First-principles data

Q: What does HSE give for F on O's site next to Sc on Zr's site in monoclinic ZrO2 (space group P21/c) (charge +1, spin 1/2, on the O site with 3 Zr at a mean 2.09 Å, about C1 symmetry, nucleus: Zr with 7 O at 2.04 to 2.26 Å, 2.26 Å from the atom with the most spin) (remark: the isotropic part lacks core polarization)?
A: The b(⁹¹Zr) (axial hf coupling, A∥ = a + 2b) is 0.50 MHz.